Y3In3ZrTe8 (#166) | DFT-r2SCAN | single-crystal elastic constant C44 22.99 GPa | ν_H 0.199 | v_L (polycrystal) 3.143 km s⁻¹ | S-wave velocity of the polycrystalline material 1.926 km s⁻¹ | elastic-constant Debye temperature T_D 193.6 K